When CrF3 (R-3c) is measured, a = 4.989, c = 13.219 Å (VF3 type) and the density is 3.8 g/cm³ (288 to 298 K). According to GGA-PBEsol, CrF3 [R-3c, no. 167] has a unit-cell edge length a of 4.928 angstrom, a cell parameter along the c axis of 13.19 angstrom, a D_calc of 3.913 g/cm3, a ⟨dNN⟩ of 1.906 angstrom and a minimum interatomic distance of 1.906 angstrom.
According to GGA-PBEsol, TiSiN2O [Cc, no. 9] has a unit-cell edge length a of 9.553 angstrom, a b of 5.807 angstrom, a cell parameter along the c axis of 5.089 angstrom, a D_calc of 2.823 g/cm3, a ⟨dNN⟩ of 1.711 angstrom and a lattice angle β of the conventional cell of 90.11 °.
According to GGA-PBE, MoGeSi [I4mm] has a unit-cell edge length a of 3.277 angstrom, a cell parameter along the c axis of 8.081 angstrom, a D_calc of 7.527 g/cm3, a ⟨dNN⟩ of 2.636 angstrom and a minimum interatomic distance of 2.633 angstrom.
At the PBE+D3(BJ) level, Ta2NiSe5 [Cmcm, no. 63] shows a unit-cell edge length a of 3.443 angstrom, a b of 12.68 angstrom, a cell parameter along the c axis of 15.56 angstrom, a D_calc of 7.974 g/cm3, a ⟨dNN⟩ of 2.466 angstrom and a mean layer spacing of 6.342 angstrom.
Experiment gives Cs2TeCl6 (Fm-3m) a = 10.47 Å (K2PtCl6 type (J1_1)) and a density of 3.51 g/cm³ (cubic). At the DFT-LDA level, Cs2TeCl6 [Fm-3m] shows a unit-cell edge length a of 10.08 angstrom, a D_calc of 3.928 g/cm3, a ⟨dNN⟩ of 2.768 angstrom and a minimum interatomic distance of 2.540 angstrom.
According to GGA-PBE, a nanosheet of GaSe has a unit-cell edge length a of 3.819 angstrom, a ⟨dNN⟩ of 2.489 angstrom, a height difference Δz between the highest and lowest atoms of 4.838 angstrom and an average distance from Ga to its 4 nearest neighbors of 2.495 angstrom.
At the GGA-PBE level, sulfur incorporated on the nitrogen sublattice (S_N) (site 3 of 8) in Zr3Ti4NbN8 [Pm, no. 6] (S doping level: 6.25%) shows a unit-cell edge length a of 5.455 angstrom, a b of 3.154 angstrom, a cell parameter along the c axis of 10.49 angstrom, a doped-site bond distance d_avg, averaged over the 6 nearest neighbours of 2.455 angstrom and a ΔV_atom/V_atom of 3.465 %.
At the GGA-PBEsol level, lithium incorporated on the cadmium sublattice (Li_Cd) (site 3 of 5) in Cd5SeTe4 [Cm, no. 8] (site fraction 1/15) shows a unit-cell edge length a of 7.829 angstrom, a b of 4.522 angstrom, a cell parameter along the c axis of 18.65 angstrom, a doped-site bond distance d_avg, averaged over the 4 nearest neighbours of 2.680 angstrom and a ΔV_atom/V_atom of -1.330 %.